Calculated properties

Q: What does DLPNO-CCSD(T)/CBS//B3LYP-D4 plus ωB97M-V/SMD solvation give for the aqueous cleavage of the Si-N bond of SiF3-NHSiH3 (a cluster model of silicon nitride) by OH⁻ (4 further explicit waters, etchant at 1 mol/L, associative path) (remark: this method missed its lab check; the change with temperature is unreliable; ωB97M-V's Si-N barriers are far below those from measured etch rates)?
A: The decadic logarithm of the Eyring–Polanyi rate per bond in s⁻¹ at 80 °C with etchant at 1 mol dm⁻³ is 4.0.

Q: What does r²SCAN give for C on Si's site with added H near the interface of pseudomorphic Si0.75Ge0.25 on Si(001) (3.4 Å into the Si from interface 1) (remark: one site in one model; this method missed its lab check)?
A: The length of the C-H bond, charge 0 is 1.122 Å, the harmonic wavenumber of the C-H stretching vibration for charge state 0 is 2547 1/cm, the anharmonic C-H stretch vibration wavenumber, q = 0 is 2171 1/cm, the harmonic C-D stretch wavenumber at charge state 0 is 1870 1/cm and the C-D stretch frequency including anharmonicity, defect charge 0 is 1679 1/cm.

Q: What does HSE06 give for Si on Hf's site next to W on Hf's site in monoclinic HfO2 (P21/c) (charge +1, spin 1/2, about C1 symmetry, nucleus: W with 7 O at 1.91 to 2.22 Å, part of the defect and with the most spin) (remark: transition-metal guests' couplings missed their lab check; the orbital term is left out, and may be large; the isotropic part lacks core polarization; in a test radical the isotropic part was over 25% off the all-electron value)?
A: The ¹⁸³W anisotropic HFCC (A∥ − A$_{iso}$)/2 is -35.1 MHz.

Q: What does r²SCAN give for an O atom (bonded to 1 Ga and 3 Zn; 2.92 Å from the defect) at an O vacancy holding two H (charge 0; as two H on metals; the missing O was bonded to 2 Ga and 2 Zn; nearest metals Zn at 1.9 Å, Ga at 2.0 Å, Ga at 2.1 Å, Zn at 2.4 Å and Zn at 3.4 Å) in amorphous phase of In-Ga-Zn-O with 1:3:2 cation stoichiometry (remark: not checked against measurements; a learned potential made the glass; with the core hole its sign may differ)?
A: The initial-state O 1s binding energy relative to the average for oxygen in the defect-free film is 0.23 eV and the initial-state O 1s core-level binding energy shift relative to the same atom in the defect-free structure is -0.07 eV.

Task: estimate the r²SCAN+rVV10 result for single calcium atom on free-standing graphene with a divacancy whose 4 rim atoms alternate N, O, N, ... (where it lands).
Answer: Bader charge of Ca 1.58 e, atomic moment of calcium by Hirshfeld analysis 0.00 Bohr magnetons, M$_{tot}$ 0.0 Bohr magnetons, nearest-neighbour Ca–N distance 2.22 Å and nearest-neighbour Ca–O distance 2.25 Å

Task: estimate the r²SCAN result for an O atom (of a hydroxyl; neighbours In at 2.19 Å (which has 6 O), In at 2.24 Å (6 O), In at 2.48 Å (6 O); H at 0.979 Å; 0.98 Å from the defect) at interstitial H (charge +1; as a hydroxyl; nearest metals In at 2.5 Å, In at 2.7 Å, In at 2.9 Å, In at 3.0 Å and In at 3.1 Å) in amorphous In-Ga mixed oxide with a molar In-to-Ga ratio of 3:1 (remark: such values missed their lab check; a learned potential made the glass).
Answer: ¹⁷O quadrupole coupling C_Q (eQV_zz/h) -5.78 MHz and asymmetry parameter of the nuclear quadrupole interaction 0.63

Q: What does PBEsol give for the band of the Si-O stretch of OH bonded to Si (mixed with the motion of the slab's own bonds; one mode per cell) at the reacting site before the step O-H* + SiMe3(NMe2) → O-SiMe3* + HNMe2 on α-cristobalite SiO2(101) with 2.4 OSiMe3 and 2.4 OH per nm² (1.6 nm² cell) (remark: not checked against measurements; one of several forms of this termination)?
A: The IR intensity per cell with the field normal to the surface is 16 km/mol.

Q: What does HSE06 on r²SCAN geometries give for GaN (P63mc) with Sn on 6.25% of the N sites (2.7×10²¹ cm⁻³) (periodic array of neutral dopants, at the undoped r2SCAN lattice, no spin-orbit coupling) (remark: not checked against measurements)?
A: The doping-induced conduction band edge shift ΔE$_{c}$ for the lowest split level (majority spin) is -0.124 eV, the spectral weight of the lowest CBM-derived majority-spin level is 74 %, the doping-induced conduction band edge shift ΔE$_{c}$ for the second split level from the bottom (majority spin) is 1.626 eV and the spectral weight of the second-lowest level into which the conduction band edge splits, majority spin is 7 %.

Task: estimate the r²SCAN result for an O atom (bonded to 2 Ga and 1 Zn; to 2 Ga without the defect; 3.92 Å from the defect) at an O vacancy (charge +2; the missing O was bonded to 2 In, 1 Ga and 1 Zn; nearest metals In at 2.0 Å, Zn at 2.0 Å, In at 2.4 Å, Ga at 2.6 Å and Ga at 3.6 Å) in amorphous phase of In-Ga-Zn-O with 2:3:1 cation stoichiometry (remark: not checked against measurements; a learned potential made the glass; without the cell's charged background, about 0.2 eV higher per unit of positive charge; with the core hole its sign may differ).
Answer: initial-state O 1s binding energy relative to the average for oxygen in the defect-free film -0.23 eV and initial-state O 1s core-level binding energy shift relative to the same atom in the defect-free structure 0.13 eV

Q: What does r²SCAN+rVV10 give for the reaction O(surface) + F2(g) → 2 F(surface) + 1/2 O2(g) on beta-phase Ga$_{2}$O$_{3}$(010), fluorinated and restructured, with terminal and bridging F, 2 F having replaced each of 0.7 O per nm² (1.37 nm² cell) (remark: not checked against measurements; a rebuilt layer, which a real surface needn't reach)?
A: The ΔE$_{r}$ averaged over coverage from 0 to this value is -3.78 eV.

Task: estimate the DD-PBE0 on HSE06 geometries result for a complex of Mg substituting for B and Be substituting for B in zinc-blende boron nitride (charge -1, spin 1/2, about Cs symmetry, nucleus: Mg with 4 N at 1.82 to 1.85 Å, part of the defect, 1.85 Å from the atom with the most spin).
Answer: e²qQ/h for ²⁵Mg 13.5 MHz and net unpaired spin inside the atomic Voronoi polyhedron 0.034 electrons

Task: estimate the r²SCAN+rVV10 result for (001)-oriented polar orthorhombic HfO$_{2}$ (space group Pca2_1) between short-circuited titanium-terminated TiN(111) electrodes (8 cation planes thick, rock-salt TiN strained to fit the film, abrupt single-domain model, polarization counted from cubic fluorite, with 1/2 O removed for each outermost cation at its top interface, polarized toward the top interface) (remark: not checked against measurements).
Answer: polarisation perpendicular to the film for its central atomic structure at E = 0, relative to Fm-3m fluorite 48.2 μC/cm2, electric displacement at the centre of the film 46.6 μC/cm2, strain normal to the interface at the film's mid-thickness, taking bulk with the same in-plane lattice as zero 0.2 % and bulk value of the average out-of-plane cation–anion polar shift 0.29 Å

Q: What does G0W0@ωB97X-D3(BJ)//ωB97X-D3(BJ) give for gaseous Nb(SH)4 (name: tetrakis(sulfanyl)niobium) (remark: not checked against measurements)?
A: The binding energy of the occupied level numbered 1 from the HOMO, degenerate sets counted once is 7.9 eV, the binding energy of the occupied level numbered 2 from the HOMO, degenerate sets counted once is 9.5 eV, the binding energy of the occupied level numbered 3 from the HOMO, degenerate sets counted once is 10.1 eV, the binding energy of the occupied level numbered 4 from the HOMO, degenerate sets counted once is 10.4 eV, the binding energy of the occupied level numbered 5 from the HOMO, degenerate sets counted once is 11.1 eV and the binding energy of the occupied level numbered 6 from the HOMO, degenerate sets counted once is 11.1 eV.

Task: estimate the optB88-vdW on rev-vdW-DF2 geometries result for an ordered monolayer of the carboxylic acid C13H26O2 (R-COOH → RCOO* + H*, R = dodecyl, H* on a surface anion) on unpassivated (0001) face of hexagonal La$_{2}$O$_{3}$ (4.99 molecules per nm², 2 per cell) (remark: not checked against measurements; includes a rearrangement of the surface).
Answer: energy of reaction per attached molecule starting from the unfunctionalised substrate and the gas (negative if downhill) -2.99 eV

Task: estimate the DD-r²SCAN result for a complex of a Fe interstitial and an Au substitutional in diamond cubic elemental silicon (in its lowest form at each charge) (remark: the spin is unsure).
Answer: lowest eigenvalue of the elastic dipole tensor in charge state 0 (positive for lattice expansion) -2.6 eV, P$_{2}$ (q = 0), elastic dipole tensor eigenvalue with P$_{1}$ ≤ P$_{2}$ ≤ P$_{3}$ (positive for expansion) 6.9 eV and elastic dipole tensor, max. principal value (q = 0, > 0 for expansion) 9.1 eV

Task: estimate the r²SCAN+rVV10 result for a short-circuited Rh(111)/Hf$_{0.5}$Zr$_{0.5}$O$_{2}$(111)/Rh(111) capacitor with the film in the ferroelectric Pca2_1 phase (6 cation planes thick, ordered alloy, fcc Rh strained to fit the film, abrupt single-domain model, polarization counted from cubic fluorite, with 1/2 F added for each outermost cation at its top interface, polarized away from the top interface) (remark: not checked against measurements).
Answer: polarisation perpendicular to the film for its central atomic structure at E = 0, relative to Fm-3m fluorite 32.1 μC/cm2, electric displacement at the centre of the film 32.4 μC/cm2, strain normal to the interface at the film's mid-thickness, taking bulk with the same in-plane lattice as zero -0.1 % and bulk value of the average out-of-plane cation–anion polar shift 0.17 Å

Task: estimate the r²SCAN+rVV10 result for the band of the antisymmetric deformation of CH3 bonded to N (mixed with the umbrella of CH3 bonded to N; 17 modes per cell) at the reacting site after the step Hf(NMe2)4 → Hf(NMe2)3* + NMe2* on bare AlN(10-10) (0.9 nm² cell) (remark: the product may have lower forms).
Answer: harmonic vibrational frequency (intensity-weighted average) 1476 1/cm and harmonic band position after H → D exchange 1071 1/cm

Task: estimate the r²SCAN+rVV10//rev-vdW-DF2 result for the reaction H2* + Cl* → HCl* + H* on Si-terminated Mo5Si3(110) (remark: not checked against measurements).
Answer: reaction energy at infinite separation of the adsorbed species 0.88 eV

Task: estimate the r²SCAN result for P at a vacancy trap on the Co sublattice of cobalt monoaluminide (Pm$\bar{3}$m) (P next to 8 Al and 6 Co) (remark: run without spin, though r2SCAN would give the crystal moments).
Answer: smallest ħω of the three localized P modes in a rigid host lattice 32 meV, second-lowest of the three local vibrational mode energies of P (host atoms fixed) 32 meV and vibrational quantum hν of P in a rigid host (stiffest of three modes) 32 meV

Q: What does harmonic transition-state theory on rev-vdW-DF2 give for the O$_{3}$* → O$_{2}$* + O* step on the (111) facet of Ir precovered with 1.9 hfac per nm² (1.61 nm² cell, hfac: hexafluoroacetylacetonate) (remark: this method missed its lab check on clean surfaces' barriers; no saddle, as the path falls straight to the products)?
A: The base-10 logarithm of the per-site reverse rate constant in s⁻¹ at 300 °C and unit coverages is -4.4 and the log₁₀ of the reaction probability per gas-surface collision at 300 °C, without blocking by the layer is 0.0.

Q: What does r²SCAN+rVV10 give for a Cl atom (in Cl2HSi; bonded to Si, and to Cu of the surface) of reacted SiHCl3 (split into Cl2HSi (on Cu and O) and Cl (on Cu)) on bare Cu$_{2}$O(111) surface (coverage 0.81 per nm²) (remark: another termination may be more stable; the surface is metastable, as it has a lower form; includes a rearrangement of the slab; other products may be lower)?
A: The d_Cl-Si is 2.14 Å, the Cl(adsorbate)-Cu(surface) bond distance is 2.24 Å and the z coordinate relative to the highest non-hydrogen atom of the slab without adsorbate is 1.5 Å.

Task: estimate the rev-vdW-DF2 result for NH3 adsorbed on Sc/Si-terminated ScSi(010) (axes c < a < b).
Answer: ΔZPVE on adsorption 0.07 eV, net Bader charge of the adsorbate -0.02 e, work function change upon adsorption at one adsorbate per 1.16 nm² -0.43 eV and highest-frequency harmonic mode of the adsorbate 3439 1/cm

Q: What does HISS give for an O vacancy with added F near the interface of SiO2 on Si(001) (model 2) (0.8 Å into the Si from interface 1) (remark: one site in one model; the same calculation in HSE06 missed its lab check)?
A: The Fermi energy relative to the Si VBM at which charge states +1 and -1 are equally stable is 1.02 eV.

Task: estimate the r²SCAN ΔSCF on r²SCAN+rVV10 geometries result for a surface Si atom (bonded to 4 Ni and Si, and to P of the adsorbate; 0.1 Å above the adsorbate-free surface's top heavy atom; one of 2 alike) beside intact adsorbed PCl3 on pristine (010) facet of Pnma NiSi (smallest lattice constant b) (coverage 0.89 per nm²) (remark: its lab check passed, but had no case like this; the thin slab distorts; the surface is metastable, as it has a lower form; at best metastable, as a reacted form is lower).
Answer: Si 2p3/2 core-level binding energy relative to E$_{F}$ (calibrated against one experimental peak) 99.39 eV, Si 2p3/2 binding energy shift relative to the substrate peak -0.17 eV, initial-state term of ΔE$_{B}$(Si 2p3/2) relative to the substrate line -0.15 eV and Si 2p3/2 XPS shift due to final-state effects, measured from the substrate's own peak -0.02 eV

Task: estimate the HSE06 on r²SCAN geometries result for an O atom (bonded to 2 In, 1 Ga and 1 Zn; to 1 In, 1 Ga and 1 Zn without the defect; 3.33 Å from the defect) at interstitial H (charge -1; as a hydroxyl; nearest metals Ga at 2.4 Å, Zn at 2.4 Å, In at 2.5 Å, In at 2.8 Å and Ga at 3.3 Å) in a-InGaZnO$_{4}$ cooled at a rate of 3 × 10¹² K/s (remark: such values missed their lab check; a learned potential made the glass; it may ionize in a larger cell; metals trap two of the electrons, and in HSE06 such forms are almost never as stable as charge +1; includes a lasting rearrangement of the glass).
Answer: ¹⁷O quadrupole coupling C_Q (eQV_zz/h) -2.48 MHz

Task: estimate the LAK on r²SCAN geometries result for heavily bismuth-doped β-Ga$_{2}$O$_{3}$ (C2/m) with dopants occupying 8.33% of the gallium sites (3.2×10²¹ atoms/cm³) (periodic array of neutral dopants, site beside 6 O, at the undoped r2SCAN lattice, no spin-orbit coupling) (remark: not checked against measurements).
Answer: dopant-induced VB edge shift (host-core reference) -0.043 eV, spectral weight retained by the valence band edge 79 % and Bi contribution to the valence band maximum 0.4 %

Task: estimate the r²SCAN+rVV10 on r²SCAN geometries result for decohesion at a (100) layer of iridium atoms substituting for titanium in titanium(III) nitride (Fm$\bar{3}$m) (2.79 Ir per nm² or 1 per 4 primitive cells of the plane, neutral cell, cut between atomic planes 2.12 Å apart, with Ti and N outermost on both sides) (remark: not checked against measurements; may depend on the slab's thickness).
Answer: segregation energy per Ir atom from the bulk to the relaxed fracture surface (negative for an embrittler) -1.23 eV, relative shift of the relaxed separation work from the pure-crystal value -15.4 % and relaxed work of separation W$_{sep}$ (both surfaces combined) 3.03 J/m2

Q: What does r²SCAN+rVV10//rev-vdW-DF2 give for the reaction NiCp(NO)* → Ni(cyclo[CCHCHCHCH])(NO)* + H* on Si-terminated NiSi2(111) precovered with 15.6 Ni per nm² (1.15 nm² cell) (remark: the same calculation in rev-vdW-DF2 missed its lab check on clean surfaces' barriers; it binds differently on the clean surface)?
A: The difference in gas-referenced transition-state energy between the covered and clean surfaces (covered − clean) is -1.89 eV.

Task: estimate the r²SCAN result for Mo on Ga's site in zinc-blende GaAs (F-43m) (net spin 1 μB at charge 0 and 0 μB at charge -1) (remark: the spin is unsure; one charge would lose its carrier to a band; this method missed its lab check).
Answer: (1-/0) charge transition level above the VBM 1.01 eV and (1-/0) charge transition level below the CBM -0.06 eV
Measurements on GaAs (F-43m) find a defect level below the conduction band of 0.806 eV (for Mo, acceptor, substitutional, Ga site uncertain, luminescence).

Q: What does rev-vdW-DF2 give for the reaction CH2CCHC* → CHCCHC* + H* on Si-terminated HfSi(210) (axes b < c < a) (remark: not checked against measurements)?
A: The reaction energy at infinite separation of the adsorbed species is 0.62 eV.

Q: What does TASK give for oxygen vacancy (V_O) close to the interface between amorphous SiO$_{2}$ and amorphous InGaZnO$_{4}$ (5.6 Å into the amorphous SiO2 from interface 1) (remark: one site in one model; one charge is only metastable; includes a wider rearrangement of the stack; an unsure charge correction; the same calculation in HSE06 missed its lab check)?
A: The +2/+1 CTL referenced to the VBM of amorphous InGaZnO$_{4}$ is 3.79 eV and the +2/0 CTL referenced to the VBM of amorphous InGaZnO$_{4}$ is 3.15 eV.

Task: estimate the r²SCAN+rVV10 result for initially bare Au(100), after adsorbing 0.7 F per nm² (1.34 nm² cell).
Answer: number of broken back bonds per cell 0